Formula; Symmetry; Case; Functional; Remark; Result
amorphous ternary oxide containing indium and zinc in a mole ratio of 1 to 5; -; "In atom (bonded to 5 O; 3.90 Å from the defect) at an O vacancy holding one H (charge +1; as H on metal; the missing O was bonded to 1 In and 3 Zn; nearest metals Zn at 2.0 Å, Zn at 2.2 Å, In at 2.6 Å, Zn at 2.7 Å and Zn at 3.2 Å)"; DFT-r2SCAN; "such values missed their lab check, which had only other elements; a learned potential made the glass"; "quadrupole coupling constant C_Q of ¹¹⁵In -154 MHz; electric field gradient asymmetry parameter 0.43"
reaction MoH2Cp2* → MoHCp2* + H* on Mo(110) precovered with 10.3 CO per nm²; -; slab cell with a surface area of 1.75 nm²; optB88-vdW//rev-vdW-DF2; the same calculation in rev-vdW-DF2 missed its lab check on clean surfaces' barriers; E_TS(covered) − E_TS(clean), both relative to the gas phase 3.22 eV
amorphous ternary oxide containing indium and gallium in a mole ratio of 2 to 1; -; "O atom (bonded to 3 In and 1 Ga; 3.90 Å from the defect) at interstitial H (charge -1; as a hydroxyl; nearest metals In at 2.6 Å, In at 2.6 Å, In at 2.8 Å, In at 2.9 Å and In at 3.3 Å)"; DFT-r2SCAN; "not checked against measurements; a learned potential made the glass; metals trap two of the electrons, and in HSE06 such forms are almost never as stable as charge +1; without the cell's charged background, about 0.2 eV higher per unit of positive charge; with the core hole its sign may differ"; "O 1s XPS binding energy shift (initial-state approximation) referenced to the mean of all O sites in the defect-free film 0.07 eV; ΔE_B(O 1s, initial state) with respect to the same site in the defect-free cell 0.05 eV"
free-standing (001) slab of monoclinic (P21/c) Hf0.5Zr0.5O2 with 6 cation layers; -; Hf and Zr in alternate planes, 2×1 cell, bare, doped with 1 Ce for Hf per 53 Å² cell, dopants in the middle layers; r²SCAN+rVV10; "not checked against measurements; the k-mesh can miss a band edge"; "IP (face with the higher vacuum level prior to doping) 7.85 eV; ionization energy of the face with the lower pre-doping vacuum level 7.35 eV; EA, face with the higher undoped vacuum level 6.01 eV; E_A at the face with the lower vacuum level prior to doping 5.51 eV; theoretical energy band gap (counting any surface states) 1.84 eV"
HfN; Fm-3m; vacancy-assisted Ge migration, at a N lattice site with a paired N vacancy, rich limits bounded by the pure elements or by spontaneously forming vacancies, no competing compounds included; RPBE on r²SCAN geometries; "the same calculation in r2SCAN missed its lab check; diffusion in real samples may be far faster"; "Hf-rich activation energy for diffusion via equilibrium vacancies 3.23 eV; N-rich activation energy for diffusion via equilibrium vacancies 3.99 eV"
Sc-doped rutile TiO2 with 2 Sc replacing Ti and 1 O vacancy per 8 formula units; -; lowest arrangement found, (110) film clamped to the lattice of IrO2, space group Imm2, the ideal rutile cell's axes a ≤ b; r²SCAN+rVV10; "not checked against measurements; for one orientation of the dopants; the film keeps a shear from its dopants' order; undoped rutile TiO2 comes out much too soft; includes local shifts around the defects"; ionic polarisation using formal charges 11.6 μC cm⁻²
bixbyite In2O3; Ia-3; Al on In's site next to W on In's site, charge +3, on the In site with 6 O at 2.13 to 2.23 Å, atom: O with 1 Al at 2.00 Å, 1 W at 2.09 Å, 2 In at 2.33 to 2.40 Å and 1 O at 2.55 Å, 2.0 Å from the defect; HSE06 ΔSCF on r²SCAN geometries; such values missed their lab check; O 1s core-level shift relative to the perfect crystal 1.40 eV
glassy InGaZnO4; -; "H that isn't a hydroxyl's at an O vacancy holding one H (charge 0; with one electron trapped on metals)"; LAK on r²SCAN geometries; "not checked against measurements; a learned potential made the glass; such forms are almost never the stable ones; most sites may ionize in a larger cell; some sites aren't minima in HSE06; some sites ionize in HSE06; some sites have a separate and much higher structure than the next lower charge's"; "average isotropic ¹H hyperfine coupling constant over 34 sites 72 MHz; lowest ¹H A_iso among 34 sites 3.0 MHz; maximum isotropic ¹H hyperfine coupling constant over 34 sites 270 MHz; standard deviation (1σ) of the ¹H isotropic hyperfine coupling constant over 34 sites 74 MHz; mean isotropic hyperfine coupling constant of ¹H over the 6 sites bonded to 1 Ga and 1 Zn 77 MHz"
non-polar orthorhombic (Pbcn) Hf0.5Zr0.5O2 with Mg on 6.25% of the cation sites and W on 6.25% of the cation sites; -; stress-free, one quasi-random Hf14Zr14Mg2W2O64 cell; r²SCAN+rVV10; not checked against measurements; energy relative to the polar orthorhombic Pca2_1 phase 54.8 meV per formula unit
reaction CuCl* + H* → Cu* + HCl* on Al/Cu-terminated θ-CuAl2(101); -; -; RPBE//rev-vdW-DF2; this method puts whole depositions too far uphill; reaction energy at infinite separation of the adsorbed species 1.22 eV
hydroxylated β-Ga2O3(010) with 5.8 terminal and 5.8 bridging OH/nm²; -; reaction O-H* + Ga(tBu)3 → O-Ga(tBu)2* + isobutane (first ligand exchange), in-plane supercell area 1.37 nm²; rev-vdW-DF2//r²SCAN+rVV10; not checked against measurements; "binding energy before reaction (negative if bound) -0.91 eV; reaction energy from separated reactants to separated products -1.96 eV; reaction energy for the lowest-energy site found, between separated reactants and separated products -2.16 eV; reaction energy to the adsorbed product state, referenced to the separated reactants, before desorption -2.24 eV; desorption energy of the gaseous product 0.29 eV"
bare wurtzite ZnO(10-10); -; "Si atom (in Cl3Si; bonded to 3 Cl, and to Zn of the surface) of the adsorbed product of the step Si2Cl6 → SiCl3* + SiCl3* (SiCl3 = trichlorosilyl), coverage 0.75 per nm²"; r²SCAN ΔSCF on r²SCAN+rVV10 geometries; "not checked against measurements; the product may have lower forms"; "Si 2p3/2 CLS vs. the Si site with 3 Cl and one Si as bonded neighbors in gas-phase Si2Cl6 -1.81 eV; initial-state contribution to the Si 2p3/2 core-level shift relative to Si bonded to 3 Cl and Si in gas-phase Si2Cl6 -0.63 eV; Si 2p3/2 BE shift due to final-state effects (ref. Si bound to 3 Cl and Si in Si2Cl6 vapour) -1.18 eV"
N2 on Al/Co-terminated CoAl(110) in the presence of preadsorbed Al(CH3) (5.5 × 10¹⁴ cm⁻²); -; slab cell with a surface area of 0.91 nm²; rev-vdW-DF2; this method missed its lab check on clean surfaces; "adsorption energy E_ads (negative = bound) -0.94 eV; shift in adsorption energy vs. the clean surface (positive if weaker) 0.00 eV"
RuAl; Pm-3m; interstitial N paired with Ti substituting for Al, CsCl-type structure, 108-site supercell, separation 1.88 Å, 4 shared host neighbours, N with 1 Al and 4 Ru neighbours; PBEsol on rescaled r²SCAN geometries; not checked against measurements; binding energy of the complex (positive if association is favoured) 0.447 eV
TiTaN2; I41/amd; interstitial H, most stable site, H next to 2 Ta and 2 Ti and 4 N, H taken from H2 gas; PBEsol on rescaled r²SCAN geometries; "not checked against measurements; the real crystal is probably full of vacancies, unlike this ideal one"; "heat of solution without zero-point correction 2.33 eV; ZPE-corrected solution energy (ZPE from r2SCAN) 2.48 eV"
Re-doped 2H-MoS2 (P63/mmc) with 3.12% of Mo sites substituted (5.8×10²⁰ cm⁻³); -; bulk layered structure, periodically repeated neutral impurities, r2SCAN+rVV10 lattice of the pure host, spin-orbit coupling not included; TASK on r²SCAN+rVV10 geometries; "not checked against measurements; the sampled k-points may miss some valleys"; Fermi level relative to the conduction band minimum of the undoped host at the same electron concentration with a jellium background 0.016 eV
dissociation of adsorbed N2O into adsorbed NO and N on PF3-precovered Ir(111) (2.9 PF3 per nm²); -; slab cell with a surface area of 1.03 nm²; rev-vdW-DF2; "the barrier may be too high, as the path starts above the reactants' lowest state; the saddle has no imaginary mode on a rigid slab; an earlier saddle may be higher"; "d(N–N) at the saddle point for the bond being cleaved 2.08 Å; total net Bader charge of the adsorbed species in the TS geometry -0.69 e; zero-point energy correction to the forward activation energy -0.02 eV"
amorphous In-Ga-Zn oxide (In:Ga:Zn = 4:2:3); -; "Ga atom (neighbours O at 1.84, 1.86 and 1.89 Å; H at 1.52 Å; nearest metal In at 3.05 Å; 1.52 Å from the defect) at an O vacancy with one H 2.2 Å away (charge -1; as H on metal; the missing O was bonded to 2 In and 2 Ga; the metals nearest to the vacant site are In at 1.5 Å, Zn at 1.7 Å, In at 2.3 Å, Ga at 2.8 Å and Ga at 3.7 Å)"; LAK on r²SCAN geometries; "such values missed their lab check; a learned potential made the glass; metals trap two of the electrons, and in HSE06 such forms are almost never as stable as charge +1"; "⁷¹Ga quadrupolar coupling constant C_Q -25.9 MHz; electric field gradient asymmetry parameter 0.37"
α-cristobalite SiO2(101) with 4.9 single silanols per nm²; -; "band of the O-H stretch of OH bonded to B and Hf (mixed with the O-H stretch of weakly hydrogen-bonded OH bonded to Si; one mode per cell) at the reacting site after the step B-O-H* + HfCl4 → B-O-HfCl3* + HCl (earlier: BCl3 binds at O-H and loses Cl as HCl, then H2O replaces the grafted group's Cl with OH, releasing HCl (twice)), 1.6 nm² cell"; DFT-PBEsol; the product may have lower forms; mean bond length ⟨r⟩ of the stretching bonds 0.975 Å
gas-phase protolysis Ru(CH3)Cp(CO)2 + HI → Ru(CH3)I(CO)2 + CpH; -; -; transition-state theory with Eckart tunneling on PBE0-D3(BJ)//ωB97X-D3(BJ); the same calculation in ωB97M-V missed its lab check on rates; "base-10 logarithm of the limiting high-pressure rate constant k_∞ in cm³ molecule⁻¹ s⁻¹ at 100 °C -28.0; base-10 logarithm of the limiting high-pressure rate constant k_∞ in cm³ molecule⁻¹ s⁻¹ at 200 °C -25.0; base-10 logarithm of the limiting high-pressure rate constant k_∞ in cm³ molecule⁻¹ s⁻¹ at 300 °C -23.0; base-10 logarithm of the limiting high-pressure rate constant k_∞ in cm³ molecule⁻¹ s⁻¹ at 400 °C -21.6"
uncovered (0001) face of ruthenium; -; "band of the bend of CH bonded to two C and Ru (mixed with the C-C stretch of CH bonded to two C and Ru; the highest in wavenumber of 6 such; 2 modes per cell) at the reacting site before the step C5H5* → C5H4* + H* (earlier: Cp is adsorbed alone), 1.0 nm² per periodic cell"; r²SCAN+rVV10; such values missed their lab check in r2SCAN+rVV10; "lowest harmonic frequency in the band 1360 cm⁻¹; highest harmonic frequency in the band 1379 cm⁻¹"
Mo at the Σ3(112)[1-10] symmetric tilt GB in fcc Cu; -; Cu-site substitution, solute areal density 1.6 nm⁻²; LDA + Landauer transport; "the same calculation in r2SCAN missed its lab check on pure metals' clean boundaries; what a magnetic solute adds depends strongly on the functional; the functionals differ on the solute's moment; may not be converged; its magnetic state is unsure"; "Δγ_GB (specific resistance change from the clean GB) 0.552 fΩ m²; area-normalized resistance 0.653 fΩ m²; average probability of electron reflection 42.4 %; Landauer conductance per unit area 0.6493 ×10¹⁵ S/m²"
coherent, periodic multilayer of rock-salt-type MgO and CaO with layers parallel to (111); -; stress-free R-3m phase, 3/1 cation-plane repeat, pseudocubic a ≤ b ≤ c, monodomain, clamped (constant strain) at 0 K; DFT (LDA); "not checked against measurements; r2SCAN+rVV10 misses the rise in permittivity seen in real (Be,Mg)O films"; "mean static dielectric constant ε_0 11.3; static dielectric constant perpendicular to the layers 11.4; zero-frequency relative permittivity along a 11.3; static dielectric tensor component ε_bb 11.3; total (ionic + electronic) dielectric constant in the c direction 11.3"
clean AlN(10-10); -; "surface Al atom (bonded to 3 N; 2.8 Å below the adsorbate-free surface's top heavy atom) beside intact adsorbed BF3, surface concentration Γ = 1.08 nm⁻²"; r²SCAN on r²SCAN+rVV10 geometries; "at best metastable, as a reacted form is lower; a bond of the surface opens"; "ground-state q_Bader(Al) 2.35 e; Bader charge on core-ionised Al, counting the hole's positive charge 2.50 e"